{"compound": "MnIn4CuSe8", "space_group": "R3m", "system": "neutral missing In atom (4-fold site), supercell of 28 atoms", "method": "DFT (PBEsol)", "average outward displacement of the defect's nearest neighbors [Å]": -0.106, "max. displacement of host atoms [Å]": 0.243}
{"compound": "AuTi4SiN2", "space_group": "P-6m2", "system": "As incorporated on the Si sublattice, 1 out of 4", "method": "DFT (PBEsol)", "mean density of states in a window of roughly ±0.4 eV centred on E_F [states/eV per atom]": 0.553}
{"compound": "BaCa2Br6", "space_group": "P-31m", "method": "r2SCAN meta-GGA", "remark": "doubtful", "effective mass of electrons [m_0]": 0.36}
{"compound": "B2 RuV", "space_group": "Pm-3m", "system": "Pb incorporated on the Ru sublattice, 1 out of 16", "method": "HSE06 hybrid DFT", "remark": "doubtful: the cell isn't fully relaxed", "mean density of states in a window of roughly ±0.4 eV centred on E_F [states/eV per atom]": 0.872}
{"compound": "Ge3C2", "space_group": "Imm2", "method": "DFT-LDA", "remark": "doubtful: it includes the strain energy of another functional's geometry", "formation energy from the elements [eV atom⁻¹]": 0.51}
{"compound": "Pd2ScLa", "space_group": "P4/mmm", "method": "r2SCAN meta-GGA", "lattice parameter along the a axis [Å]": 3.423, "c-axis lattice parameter [Å]": 7.169}
{"compound": "BaRh2B2", "space_group": "I4/mmm", "system": "neutral H interstitial, 25-atom cell, from the pure elements", "method": "r2SCAN meta-GGA", "energy of formation [eV]": -0.54}
{"compound": "Pd6YCa", "space_group": "P-6m2", "system": "neutral Ca-on-Pd antisite (site 2 of 2), pure-element reservoirs, 24-atom supercell", "method": "SCAN+rVV10", "remark": "doubtful: it includes the strain energy of another functional's geometry", "energy of formation [eV]": -0.43}
{"compound": "VIn2FCl4", "space_group": "P4/mmm", "method": "r2SCAN meta-GGA", "mean density of states in a window of roughly ±0.4 eV centred on E_F [states/eV per atom]": 0.352, "spin polarization around the Fermi energy [%]": 94.14, "largest local magnetic moment (spin contribution) [μB]": 1.968}
{"compound": "Cu3Ni3Ti2", "space_group": "R32", "method": "MACE-MPA-0 (machine-learned potential)", "Voigt–Reuss–Hill shear modulus [GPa]": 45.79, "Hill-averaged Young's modulus [GPa]": 125.4, "second-order elastic constant C11 [GPa]": 205.1, "second-order elastic constant C12 [GPa]": 118.9, "second-order elastic constant C13 [GPa]": 140.2, "second-order elastic constant C33 [GPa]": 244.6}
{"compound": "BiLa3S2", "space_group": "P-3m1", "system": "(11-20) face, 6.4 Å slab", "method": "r²SCAN+SOC", "calculated VBM–CBM gap [eV]": 0.00}
{"compound": "Zn2MgSrSi2", "space_group": "P-3m1", "method": "DFT (PBEsol)", "lowest zone-centre optic mode frequency (negative when imaginary) [cm⁻¹]": 27.97}
{"compound": "Rh2Ir", "space_group": "I4_1/amd", "system": "(001) face, 11.4 Å slab", "method": "PET-MAD-S 1.6 (machine-learned potential)", "surface energy γ [J/m2]": 2.94}
{"compound": "Pt4HfS4Se6", "space_group": "Cm", "system": "sheet, layer count 1", "method": "rVV10", "E_vac − E_CBM [eV]": 4.93}
{"compound": "NiAsO4", "space_group": "I4_1md", "system": "(100) face, 9.3 Å slab", "method": "DFT (PBEsol)", "surface energy γ [J/m2]": 0.65}
{"compound": "Al2PrSi2", "space_group": "P-3m1", "system": "(10-11) face, 12.7 Å slab", "method": "PET-OMat-S (machine-learned potential)", "surface energy γ [J/m2]": 0.76}